First-principles data

LaCrF6(0 0 1) surface [Fm-3m], 4.2 Å film / r²SCAN+SOC / largest spin moment on one atom 2.797 μB / largest orbital moment on one atom, in size 0.036 μB
CuMn4GaSe8 [I-4m2] / HSE06 / largest spin moment on one atom 4.131 μB